Simulation summary

Task: estimate the r2SCAN+rVV10 result for AlB2-type BaGa2 in P6/mmm.
Answer: formation energy -0.58 eV/atom

Task: estimate the r2SCAN+rVV10 result for interstitial O in Ta4BTe8 in Pbam (remark: with the framework broken).
Answer: binding energy of one added O atom 2.34 eV

Task: estimate the r²SCAN result for Ta11RuSi24(11-1) surface in C2.
Answer: surface energy 2.02 J/m2

Q: What does HSE06 give for Cs24Cr7O25(SO3) in P1?
A: The computed least direct gap is 2.47 eV, the density is 4.61 g/cm³ and the energy above competing phases is 31 meV/atom.

Q: What does r2SCAN+rVV10 give for K5P3O10 in C2/c?
A: The hole self-trapping energy is 0.991 eV and the depth of the self-trapped hole's level is 2.31 eV.

Q: What does HSE06 (on a learned potential's structures, which DFT didn't relax again where its forces were small, with any size correction from that potential's own relaxations, and in HSE06's lattice) give for β-BiFeO3 (remark: here with no correction for the supercell's size)?
A: The migration barrier for O by vacancies along the easiest path, by HSE06 is 0.40 eV.

Task: estimate the r2SCAN+rVV10 result for TbSnGe(111) surface in Cmcm.
Answer: work function 3.92 eV

Q: What does HSEsol give for Cu8Be15PdGa8Te32 in P-4?
A: The formation energy is -0.42 eV/atom.

Q: What does r²SCAN give for HoFeSi3 in I4mm?
A: The bulk modulus is 131 GPa.

Task: estimate the r²SCAN result for La2Pd2Pb in P4/mbm.
Answer: formation energy -0.91 eV/atom

Q: What does r²SCAN give for BaZr4S8 in R-3m?
A: The volume is 27.1 Å³/atom.

Q: What does r²SCAN give for rutile TaO2 in P42/mnm?
A: The shear modulus is 115 GPa and the Young's modulus is 302 GPa.

Task: estimate the r2SCAN+U result for Ba16Mn7ZrO32 in C2/m.
Answer: volume 14.9 Å³/atom

Q: What does r²SCAN give for Ba4Mo3O10 in P21?
A: The magnetic moment is 0.00 μB/atom.

Q: What does r²SCAN give for Lu8FeGe3O20 in P1?
A: The formation energy is -3.07 eV/atom.

Q: What does HSE06 give for CuZn2GaTe4 in I-42m?
A: The computed least direct gap is 1.68 eV, the density is 5.67 g/cm³ and the energy above competing phases is 3 meV/atom.